rhombohedral TiCu₂Al₄ (R3̄m) by DFT-PBEsol → formation energy per atom -0.28 eV atom⁻¹
monoclinic AlIn₂GaP₃Sb (Pm), (001) in-plane biaxial strain of +0.8% by SevenNet-l3i5 (machine-learned potential) → strain energy 1.290 meV/atom, average in-plane stress (tensile positive) 0.996 GPa